r2SCAN on HSE06 geometries predicts that a carbon–germanium defect pair (C(Al)–Ge(Al)) in sapphire (Al2O3) (charge -1, spin 1/2, about C3 symmetry, nucleus: Al with 6 O at 1.89 to 1.94 Å, 2.95 Å from the atom with the most spin) (remark: this charge is never the stable one) has a ²⁷Al C_Q of 0.87 MHz and a site spin magnetisation (Voronoi-cell integration) of 0.010 electrons.

HSE06 gives Ti on Al's site next to Zn on Al's site in wurtzite AlN [P63mc] (charge +1, spin 1/2, about Cs symmetry, nucleus: Al with 4 N at 1.87 to 1.91 Å, 1.91 Å from the atom with the most spin) a ²⁷Al C_Q of 4.74 MHz, a quadrupole asymmetry parameter of 0.32, a site spin magnetisation (Voronoi-cell integration) of -0.001 electrons, a s-orbital spin population in the atom's PAW sphere of -0.003 electrons, an integrated p spin density inside the atomic PAW sphere of -0.003 electrons and a d-orbital spin population in the atom's PAW sphere of 0.004 electrons.